Calculated properties

Crystal  Symmetry  Theory  Density [g/cm³]  Energy above competing phases [meV/atom]  Cohesive energy [eV/atom]  States at Fermi level [per eV per atom]
HfTa2W4  #1  r²SCAN  17.38  66  7.80  0.62